First-principles data

At the r2SCAN molecular dynamics level, the recoil ejection of C from the surface of freestanding graphene (single trajectory, 21.82 eV recoil of the topmost C atom along the outward surface normal, 3 C–C bonds to the substrate, cell area 3.91 nm², T = 0 K) shows a magnetisation integrated within the C's atomic spheres at t = 36.93 fs of 1.00 μ_B and a magnetisation integrated within the C's atomic spheres at t = 47.67 fs of 1.03 μ_B.